Simulation summary

crystal; symmetry; theory; net magnetization [μB per atom]
GaInSeS2; Cc, no. 9; HSE06 hybrid DFT; 0.00
HfY2O5; Cmcm, no. 63; r2SCAN meta-GGA; 0.00
Nb4Ag2O11; Cc, no. 9; r2SCAN meta-GGA; 0.00
Hg2SiTe4; I-4; r2SCAN+rVV10; 0.00
In5RhLa; P4/mmm, no. 123; r2SCAN meta-GGA; 0.00
Ca3Bi2Ge3O12; Ia-3d; r2SCAN meta-GGA; 0.00
Ba2TeBr2; P-3m1, no. 164; r2SCAN+rVV10; 0.00
CsCl-type CdLa; -; r2SCAN meta-GGA; 0.22